Computed values

InPd2Th2(100) slab (P4/mbm), 11.7 Å slab / PBEsol / N(E) within ~0.2 eV of EF: 0.874 states/eV per atom
Nb5Ta2 (R-3m) / vdW-DF-C09 / N(E) within ~0.2 eV of EF: 1.439 states/eV per atom